First-principles data

Compound & System & Method & Remark & Thermodynamic charge transition level ε(+2/+1) referenced to the In$_{0.5}$Ga$_{0.5}$As valence band maximum [eV] \\
\hline
O vacancy with 2 H atoms added near the interface between Al$_{2}$O$_{3}$ and In$_{0.5}$Ga$_{0.5}$As(110) & on the amorphous Al$_{2}$O$_{3}$ side, 0.3 Å from interface 1 between Al$_{2}$O$_{3}$ and the top (110) face of In$_{0.5}$Ga$_{0.5}$As & HISS & one site in one model; one charge is only metastable; includes a wider rearrangement of the stack; the same calculation in HSE06 missed its lab check & 2.40 \\